Simulation summary

Task: estimate the TASK on r2SCAN geometries result for ZnO (P63mc) with Sn on 2.78% of the Zn sites (1.2×10²¹ cm⁻³) (periodic array of neutral dopants, at the undoped r2SCAN lattice, no spin-orbit coupling) (remark: not checked against measurements).
Answer: host-core-aligned shift of the valence band maximum (VBM) with doping -0.007 eV, spectral weight retained by the valence band edge 94 % and Sn character of the VBM 0.1 %